Compound, Space group, Case, Theory, Result
β-SbO2, C2/c, "(001) surface, 6.5 Å film", PBEsol, avg. NN distance rNN 1.955 Å; film thickness (nucleus to nucleus) 6.572 Å; minimum nearest-neighbour distance 1.937 Å
(101)-oriented YTi2S4I surface, P4/mmm, 8.3 Å thick, PBEsol, avg. NN distance rNN 2.412 Å; film thickness (nucleus to nucleus) 6.325 Å; minimum nearest-neighbour distance 2.272 Å
CdHgSeTe, R3m, "(11-20) surface, 4.5 Å film", PBEsol, avg. NN distance rNN 2.621 Å; film thickness (nucleus to nucleus) 2.987 Å; minimum nearest-neighbour distance 2.561 Å
SnSSe, P21/m, "sheet, 1 layer", PBE+D3(BJ), avg. NN distance rNN 2.629 Å; geometric thickness (center to center of the outermost atoms) 3.248 Å; a-axis length 3.748 Å; unit-cell edge length b 6.474 Å
(001)-oriented CrB-type CaSi surface, -, 9.7 Å thick, PBEsol, avg. NN distance rNN 2.731 Å; film thickness (nucleus to nucleus) 8.188 Å; minimum nearest-neighbour distance 2.368 Å
(100)-oriented Ge3Si2C surface, Imm2, 3.6 Å thick, PBEsol, avg. NN distance rNN 2.108 Å; film thickness (nucleus to nucleus) 5.464 Å; minimum nearest-neighbour distance 1.792 Å
(101)-oriented Ba3In2O6 surface, I4/mmm, 4.1 Å thick, PBEsol, avg. NN distance rNN 2.227 Å; film thickness (nucleus to nucleus) 3.483 Å; minimum nearest-neighbour distance 2.066 Å
HfSn2Se6, C2/m, "2D form, 1L", PBE+D3(BJ), avg. NN distance rNN 2.702 Å; geometric thickness (center to center of the outermost atoms) 3.215 Å; a-axis length 3.793 Å; unit-cell edge length b 19.81 Å
(100)-oriented Ni3AuIn2 surface, I4mm, 3.9 Å thick, PBEsol, avg. NN distance rNN 2.448 Å; film thickness (nucleus to nucleus) 2.301 Å; minimum nearest-neighbour distance 2.295 Å
(010)-oriented CoPtSi2 surface, Pmc21, 17.7 Å thick, PBEsol, avg. NN distance rNN 2.283 Å; film thickness (nucleus to nucleus) 16.41 Å; minimum nearest-neighbour distance 2.247 Å
Ga2Al2P3Cl3, -, "slab model of the (100) surface, ≈10-Å-thick layer with the outermost P substituted by As, indices in the ordered crystal's lattice basis", PBEsol, avg. NN distance rNN 2.359 Å; geometric thickness (center to center of the outermost atoms) 8.898 Å; distance from a substituted site to the nearest host atom in the film 2.434 Å
(001)-oriented YP surface, Fm-3m, 11.2 Å thick, PBEsol, avg. NN distance rNN 2.764 Å; film thickness (nucleus to nucleus) 8.501 Å; minimum nearest-neighbour distance 2.727 Å
In2GaP3, I-4m2, "(100) surface, 6.1 Å film", PBEsol, avg. NN distance rNN 2.449 Å; film thickness (nucleus to nucleus) 4.616 Å; minimum nearest-neighbour distance 2.357 Å
(11-20)-oriented CuPt-type In0.5Al0.5P surface, -, 10.0 Å thick, PBEsol, avg. NN distance rNN 2.392 Å; film thickness (nucleus to nucleus) 8.708 Å; minimum nearest-neighbour distance 2.330 Å
Ni2Ge, Pnma, "(001) surface, 7.3 Å film", PBE, avg. NN distance rNN 2.390 Å; film thickness (nucleus to nucleus) 5.970 Å; minimum nearest-neighbour distance 2.271 Å
(0001)-oriented CrSi2-type TaGe2 surface, -, 9.0 Å thick, PBEsol, avg. NN distance rNN 2.601 Å; film thickness (nucleus to nucleus) 7.101 Å; minimum nearest-neighbour distance 2.553 Å
(001)-oriented V2WGe6 surface, C222, 13.3 Å thick, PBE, avg. NN distance rNN 2.544 Å; film thickness (nucleus to nucleus) 11.51 Å; minimum nearest-neighbour distance 2.461 Å
(001)-oriented rock salt LaS surface, Fm-3m, 11.6 Å thick, PBEsol, avg. NN distance rNN 2.834 Å; film thickness (nucleus to nucleus) 8.896 Å; minimum nearest-neighbour distance 2.771 Å
VB, -, "(110) film, about 8 Å thick, with Nb for the outermost V", PBE, avg. NN distance rNN 2.139 Å; geometric thickness (center to center of the outermost atoms) 6.233 Å; distance from a substituted site to the nearest host atom in the film 2.142 Å
IrPtSi2, Pmn21, "(100) surface, 3.5 Å film", LDA, avg. NN distance rNN 2.359 Å; film thickness (nucleus to nucleus) 2.436 Å; minimum nearest-neighbour distance 2.359 Å
(010)-oriented Ta2S5 surface, Pmmn, 15.0 Å thick, PBEsol, avg. NN distance rNN 2.267 Å; film thickness (nucleus to nucleus) 13.15 Å; minimum nearest-neighbour distance 2.165 Å
(11-20)-oriented layered LiNbO2 surface, -, 7.2 Å thick, PBEsol, avg. NN distance rNN 1.979 Å; film thickness (nucleus to nucleus) 5.710 Å; minimum nearest-neighbour distance 1.935 Å
HfSSe, P3m1, "2D form, 4-layer-thick film", PBE+D3(BJ), avg. NN distance rNN 2.585 Å; geometric thickness (center to center of the outermost atoms) 20.86 Å; mean interlayer spacing ⟨d⟩ 5.937 Å
(111)-oriented Al3Ag surface, Pm-3m, 4.7 Å thick, PBEsol, avg. NN distance rNN 2.846 Å; film thickness (nucleus to nucleus) 2.402 Å; minimum nearest-neighbour distance 2.843 Å